| Compound | Symmetry | System | Functional | Remark | Result |
|---|---|---|---|---|---|
| polar orthorhombic (Pca21) HfO2 with Y on 6.25% of the cation sites, Sc on 6.25% of the cation sites and compensating vacancies on 3.12% of the O sites | - | stress-free, one quasi-random Hf28Y2Sc2O62 cell | GGA-PBEsol | not checked against measurements | lattice parameter a 5.229 Å; lattice constant b 5.032 Å; c-axis length 5.082 Å |
| Al(N(CH3)2)F adsorbed on Al/Ni-terminated NiAl(110) | - | - | r2SCAN+rVV10//rev-vdW-DF2 | the same calculation in rev-vdW-DF2 missed its lab check | formation energy w.r.t. Al(s) + CH<sub>4</sub>(g) + NH<sub>3</sub>(g) + HF(g) + H<sub>2</sub>(g) -1.49 eV |
| reduced-density amorphous InGaZnO<sub>4</sub> (ρ = 5.53 g cm⁻³) | - | O atom (bonded to 2 In and 3 Zn; 3.42 Å from the defect) at an O vacancy (charge 0; the missing O was bonded to 1 In, 1 Ga and 1 Zn; nearest metals Ga at 1.5 Å, Zn at 1.7 Å, In at 2.1 Å, Ga at 2.8 Å and Ga at 3.3 Å) | r²SCAN | not checked against measurements; a learned potential made the glass; with the core hole its sign may differ | initial-state ΔBE(O 1s) vs. the O mean in the defect-free film 0.17 eV; initial-state O 1s core-level binding energy shift relative to the same atom in the defect-free structure -0.04 eV |
| α-cristobalite SiO<sub>2</sub> (101) with silanol number α<sub>OH</sub> = 4.9 nm⁻² (single silanols) | - | O atom (in C7H12HfNO2; bonded to O and Hf) of the adsorbed product of the step O-Hf(C5H5)(NMe2)2* + H2O2 → O-Hf(C5H5)(NMe2)(OOH)* + HNMe2 (earlier: HfCp(NMe2)3 binds at O-H and loses NMe2 as HNMe2), surface coverage 0.61 nm⁻² | r2SCAN ΔSCF on r2SCAN+rVV10 geometries | its lab check passed, but had no case like this; the product may have lower forms; less sure, as electrons probably drifted into a level that the hole pulls down | O 1s binding energy (referenced to the vacuum level of the adsorbate-free surface, calibrated to one measured line) 537.85 eV; O 1s chemical shift referenced to the substrate's own O 1s line -0.12 eV; final-state (screening) contribution to the O 1s binding energy shift from the substrate line -0.78 eV |
| 4H-carborundum | #186 | vacant silicon site (Va<sub>Si</sub>), 4H polytype, charge -1, spin 3/2, on the hexagonal site of Si, about C3v symmetry, nucleus: Si with 4 C at 1.84 to 1.90 Å, 1.84 Å from the atom with the most spin, mean of 3 alike | HSE | the isotropic part lacks core polarization | ²⁹Si isotropic hyperfine coupling constant 8.13 MHz; anisotropic ²⁹Si hyperfine constant b (A∥ = a + 2b) -0.14 MHz |
| the gas-phase dissociation VH⁺ → V⁺ + H | - | - | ωB97M-V//ωB97X-D3(BJ) | not checked against measurements | fragmentation energy at 0 K 2.18 eV |
| (2×1) phase of H-capped Si(001) | - | reaction SnCl2(g) + H* → SnHCl2* (insertion in a surface bond) at a surface Ge atom next to Si, in-plane supercell area of 2.36 nm² | r2SCAN+rVV10 | not checked against measurements | E<sub>act</sub> (adsorbed reactants → TS) 1.44 eV; transition-state energy relative to the separated reactants 0.76 eV; reverse activation energy 1.46 eV; overall activation energy (maximum energy increase from any state to any later state) 1.44 eV |
| baddeleyite-type hafnium dioxide | - | cobalt interstitial defect (Co<sub>i</sub>), charge +2, spin 1/2, about Ci symmetry, nucleus: Hf with 7 O at 2.02 to 2.27 Å, 4.69 Å from the atom with the most spin, mean of 2 alike | DD-PBE0 on HSE06 geometries | hardly checked against measurements for such a metal; the isotropic part lacks core polarization | isotropic component of the ¹⁷⁷Hf hyperfine tensor 2.91 MHz; axial hyperfine constant b of hafnium-177 with A∥ = a + 2b 0.46 MHz |
| gaseous GeMeBr2⁻ | - | singlet, anion of: dibromo(methyl)germanium | ωB97X-D3(BJ) | - | zero-point energy correction 1.023 eV; lowest harmonic vibrational wavenumber 77 1/cm; harmonic wavenumber of the highest-frequency mode 3151 1/cm |
| clean TiN(100) vs. amorphous Si<sub>3</sub>N<sub>4</sub> (4.3 NH<sub>2</sub>/nm², 4.3 NH/nm²) | - | initial uptake of (1-ethyl-1,4-cyclohexadiene)(ethylbenzene)ruthenium after the inhibitor trimethoxy(propyl)silane (100 Pa; a layer with a one-molecule gap in each cell wherever it stays), partial pressure of the precursor: 10 Pa | transition-state theory on r2SCAN+rVV10 (no better than guessing on published processes) | this method missed its lab check on sticking probabilities; first steps on ideal surfaces, not a film's selectivity; one patch of a glass that a learned potential made; the limits are for a further step that takes 1 s or no time; the slab has a lower form; this approach missed its lab check on selectivity | lower limit of log10 of the uptake rate on TiN(100) over that on Si<sub>3</sub>N<sub>4</sub> at 150 °C 10.5; upper-bound log10 uptake-rate ratio TiN(100)/Si<sub>3</sub>N<sub>4</sub> at 150 °C 12.7 |
| Sc<sub>2</sub>Pt | #62 | r²SCAN geometry, b < a < c setting | LAK | - | specific Sharvin conductance, (001) plane 0.374 ×10¹⁵ S/m²; specific Sharvin conductance, (100) plane 0.237 ×10¹⁵ S/m²; specific Sharvin conductance, (010) plane 0.386 ×10¹⁵ S/m²; specific Sharvin conductance, (110) plane 0.348 ×10¹⁵ S/m²; specific Sharvin conductance, (101) plane 0.306 ×10¹⁵ S/m²; specific Sharvin conductance, (011) plane 0.376 ×10¹⁵ S/m² |
| Pca2₁ HfO<sub>2</sub> with 3.12% Mg on cation sites, compensated by vacancies on 1.56% of O sites | - | (001) epitaxial film, 0% biaxial strain, alloy modeled by one Hf<sub>31</sub>MgO<sub>63</sub> SQS | r²SCAN | not checked against measurements | ⟨ε^S⟩, static relative permittivity 21.4; κ along the surface normal of the film (static, fixed strain) 22.3; mean electronic dielectric constant 4.64; static relative permittivity ε<sub>r</sub> along the long axis a at constant strain 18.9; static dielectric tensor component ε<sub>22</sub> at constant strain 22.9; clamped static relative permittivity along the polar axis c 22.3 |
| clean W(110) | - | MoCl5 adsorbed on a full inhibitor layer of butanethiol (bound by BuSH → C4H9* + S* + ½ H2; 2.7 per nm²), lateral cell area 1.48 nm², under 10 Pa of gas | transition-state theory on r2SCAN+rVV10 | not checked against measurements; the inhibitors move aside, over an unknown barrier; with estimated vibrations | log10 of the equilibrium fractional coverage by the intact molecule at 400 °C, ignoring reactions 0.0 |
| the gas-phase reaction W(OEt)6 + H2O → W(OH)(OEt)5 + EtOH | - | - | transition-state theory on ωB97M(2)//PBE0-D3(BJ) | not checked against measurements; the barrier from the reactants' complex may be much higher | log10(k′/s⁻¹), with k′ the pseudo-first-order rate constant at 100 Pa co-reactant and 200 °C -6.3; log10(k′/s⁻¹), with k′ the pseudo-first-order rate constant at 100 Pa co-reactant and 300 °C -5.0; log10(k′/s⁻¹), with k′ the pseudo-first-order rate constant at 100 Pa co-reactant and 400 °C -4.1 |
| gaseous Al(CF3)3⁻ | - | doublet, anion of: tris(trifluoromethyl)aluminium | ωB97X-D3(BJ) | - | zero-point energy correction 1.090 eV |
| bare Pt(111) | - | one impact of a neutral 14.3 eV Xe atom, incident at 45° from the normal, on a line that passes 1.61 Å from Pt at the top and 0.84 Å from Pt at the top, slab at 0 K, depths below the host's highest atom, negative above it | r2SCAN molecular dynamics | one trajectory, not a mean | depth coordinate of the projectile at time 77.3 fs -1.98 Å; depth coordinate of the projectile at time 91.3 fs -1.84 Å; depth coordinate of the projectile at time 144.9 fs -2.24 Å; depth coordinate of the projectile at time 196.9 fs -3.19 Å; depth coordinate of the projectile at time 231.3 fs -3.85 Å; depth coordinate of the projectile at time 283 fs -4.81 Å |
| amorphous oxide of In and Ga in the atomic ratio 2:1 | - | O atom (neighbours Ga at 1.95 Å (which has 4 O), In at 2.11 Å (5 O), In at 2.21 Å (5 O), In at 2.35 Å (6 O); 2.15 Å from the defect) at an O vacancy (charge +1; the missing O was bonded to 4 In; nearest metals In at 2.1 Å, In at 2.2 Å, In at 2.4 Å, In at 2.5 Å and Ga at 3.4 Å) | HSE06 on r2SCAN geometries | not checked against measurements; a learned potential made the glass; it may ionize in a larger cell; this form is never the stable one in HSE06 | one-third of the trace of the ¹⁷O hyperfine tensor -79.8 MHz; principal ¹⁷O hyperfine coupling constant of smallest magnitude -72.4 MHz; principal ¹⁷O hyperfine coupling constant of intermediate magnitude -73.6 MHz; ¹⁷O hyperfine coupling A<sub>zz</sub> (largest-magnitude principal value) -93.3 MHz |
| t-phase Hf<sub>0.5</sub>Zr<sub>0.5</sub>O<sub>2</sub> (P42/nmc) with 6.25% Y (cation-site basis) and 1.56% compensating O vacancies (O-site basis) | - | polar-phase (111) in-plane lattice, ε<sub>∥</sub> = 0%, this phase in its lowest-energy epitaxial orientation, single quasirandom Hf<sub>15</sub>Zr<sub>15</sub>Y<sub>2</sub>O<sub>63</sub> supercell | r²SCAN | not checked against measurements | pseudocubic lattice parameter, shortest axis 5.092 Å; intermediate pseudocubic lattice parameter 5.103 Å; max(a<sub>pc</sub>, b<sub>pc</sub>, c<sub>pc</sub>) 5.201 Å |
| ZnO (zinc monoxide) | #186 | (10-10) IDB*, 10×10²⁰ e⁻/cm³ in the conduction band | r²SCAN | not checked against measurements | fault energy per unit area 173 mJ/m² |
| bare (010) surface of NiSi (space group Pnma, b < a and b < c) | - | N atom (bonded to H and 2 C, and to Si of the surface) of intact adsorbed HNEt2, surface coverage 0.89 nm⁻² | PBEsol ΔSCF on r2SCAN+rVV10 geometries | not checked against measurements; the thin slab distorts; the surface is metastable, as it has a lower form | core-level N 1s binding-energy shift (relative to N bonded to H and 2 C in gaseous HNEt2, after adding the adsorbate-free surface's work function) 0.91 eV |
| amorphous MoO3 with 4.1 OH per nm² (a model of molybdenum's native oxide) | - | reaction Ru(tmm)(CO)3 → Ru(tmm)(CO)2* + CO (Ru(tmm)(CO)3 = tricarbonyl(trimethylenemethane)ruthenium) at a full inhibitor layer of 3-hexyne (bound by hexyne + H* → C6H11*; 2.7 per nm²), 1.46 nm² cell | r2SCAN+rVV10 | an unconfirmed saddle; one patch of a glass that a learned potential made | q<sub>Bader</sub> of the reacting O atom at the transition state -0.88 e; q<sub>Bader</sub> of the reacting Ru atom at the transition state 0.92 e; q<sub>Bader</sub> of the reacting C atom at the transition state 1.16 e |
| the aqueous conversion of [Hf(HPO4)(OH)4(H2O)]²⁻ (octahedral, singlet, ligand bound by 1 phosphoryl O, protonated at phosphoryl O) to [Hf(HPO4)(OH)4]²⁻ (octahedral, singlet, ligand bound by 2 phosphoryl O, protonated at phosphoryl O) | - | balanced by liquid water; ligand, in any protonation state: phosphate | r2SCAN-D4/SMD//B3LYP-D4 with no outer waters | not checked against measurements | ΔG°(25 °C) 10.7 kJ mol⁻¹ |
| amorphous Si<sub>3</sub>N<sub>4</sub> with 4.3×10¹⁴ cm⁻² NH<sub>2</sub> and 4.3×10¹⁴ cm⁻² NH | - | reaction N-H* + EtI → N-C2H5* + HI (EtI = iodoethane), lateral cell area 1.16 nm², under 10 Pa of gas | transition-state theory on rev-vdW-DF2//r2SCAN+rVV10 | this method missed its lab check on sticking probabilities; its edge-sharing tetrahedra may be unusually reactive; one patch of a glass that a learned potential made; the adsorbed product is no minimum; the slab has a lower form | lg(r<sub>net</sub> / s⁻¹) per site, competing pathways excluded, T = 150 °C -8.4; lg(r<sub>net</sub> / s⁻¹) per site, competing pathways excluded, T = 250 °C -6.7; lg(r<sub>net</sub> / s⁻¹) per site, competing pathways excluded, T = 350 °C -5.6; lg(r<sub>net</sub> / s⁻¹) per site, competing pathways excluded, T = 450 °C -4.7 |
| amorphous Ga-Zn oxide (Ga:Zn = 1:5) | - | O atom (neighbours Ga at 1.84 Å (which has 3 O), Zn at 1.95 Å (4 O), Zn at 1.96 Å (4 O); 2.88 Å from the defect) at an O vacancy (charge +1; the missing O was bonded to 1 Ga and 2 Zn; nearest metals Ga at 1.8 Å, Zn at 2.0 Å, Zn at 2.7 Å, Zn at 2.8 Å and Zn at 2.8 Å) | HSE06 on r2SCAN geometries | not checked against measurements; a learned potential made the glass; this form is never the stable one in HSE06 | one-third of the trace of the ¹⁷O hyperfine tensor -40.9 MHz; principal ¹⁷O hyperfine coupling constant of smallest magnitude -26.7 MHz; principal ¹⁷O hyperfine coupling constant of intermediate magnitude -27.3 MHz; ¹⁷O hyperfine coupling A<sub>zz</sub> (largest-magnitude principal value) -68.5 MHz |
| bare bixbyite Y<sub>2</sub>O<sub>3</sub>(111) surface | - | ligand transfer O* + SOCl2 → O-SOCl* + Cl*, which hands Cl to a top Y atom (originally bonded to 5 O), surface area of 1.94 nm² per cell | HSE06-D3(BJ)//r2SCAN+rVV10 | not checked against measurements; the ligand ends on another atom | E<sub>rxn</sub> at the lowest-energy site found, separated reactants → product -4.28 eV |
| gaseous NiCl(OH)⁺ | - | cation of: chloro(hydroxo)nickel | ωB97M-V//ωB97X-D3(BJ) | - | ground state multiplicity M 4 |
| freestanding Hf<sub>0.5</sub>Zr<sub>0.5</sub>O<sub>2</sub> membrane with (001) faces and 6 cation layers, derived from the polar oIII polymorph (Pca2_1) | - | c as the polar axis, Hf and Zr alternating plane by plane, 26 Å² slab cell with 1 × (F replacing O on its negative face plus F⁻ added on its positive face) | LDA on r2SCAN+rVV10 geometries | not checked against measurements; rough, as the bare film leaves this phase | surface charge-pair formation energy E<sub>f</sub> with respect to the clean film (per pair, HF in, H<sub>2</sub>O out, favorable if negative) -2.423 eV |
| interstitial H in amorphous In-Ga-Zn oxide (In:Ga:Zn = 10:1:1) | - | Fermi level at the conduction band minimum, against ½H2 | r²SCAN | a learned potential made the glass; not checked against measurements; some of its traps are shallow in r2SCAN, and may ionise in a larger cell | std. dev. of formation energy over sites, q = -1 0.47 eV |
| gas-phase conversion of IrH(CO)<sub>4</sub> to Ir(SiH<sub>3</sub>)(CO)<sub>4</sub> via silylation by Si<sub>2</sub>H<sub>6</sub> with release of SiH<sub>4</sub> | - | - | transition-state theory with Eckart tunneling on PBE0-D3(BJ)//ωB97X-D3(BJ) | not checked against measurements | log10(k<sub>∞</sub>/cm³ molecule⁻¹ s⁻¹) at 100 °C -44.0; log10(k<sub>∞</sub>/cm³ molecule⁻¹ s⁻¹) at 200 °C -37.6; log10(k<sub>∞</sub>/cm³ molecule⁻¹ s⁻¹) at 300 °C -33.4; log10(k<sub>∞</sub>/cm³ molecule⁻¹ s⁻¹) at 400 °C -30.4 |
| neutral Mg atom interacting with a neutral Pt atom in vacuum | - | ΔE = E<sub>pair</sub> − ΣE_atom, lowest electronic state identified | scalar-relativistic r2SCAN | not checked against measurements; lacks spin-orbit coupling, which matters here | pair interaction energy at an interatomic distance of 0.9 Å 172.6 eV; pair interaction energy at an interatomic distance of 1 Å 109.2 eV; pair interaction energy at an interatomic distance of 1.1 Å 69.31 eV; pair interaction energy at an interatomic distance of 1.2 Å 43.61 eV; pair interaction energy at an interatomic distance of 1.3 Å 27.29 eV; pair interaction energy at an interatomic distance of 1.4 Å 16.78 eV |
| neutral Pd atom interacting with a neutral Tl atom in vacuum | - | lowest state found, impact parameter b = 0, vs. E<sub>cm</sub> | scalar-relativistic CCSD(T) | not checked against measurements; lacks spin-orbit coupling, which matters here | minimum approach distance at an energy of 1 eV 2.022 Å; minimum approach distance at an energy of 3 eV 1.926 Å; minimum approach distance at an energy of 10 eV 1.751 Å; minimum approach distance at an energy of 30 eV 1.537 Å; minimum approach distance at an energy of 100 eV 1.265 Å; minimum approach distance at an energy of 300 eV 1.008 Å |
| AlSb (aluminium antimonide) | #216 | intrinsic-type stacking fault on the (111) plane | r²SCAN | - | dilatation normal to the fault plane 0.031 Å; change in electron potential energy across the fault in the direction of the cation face 0.006 eV |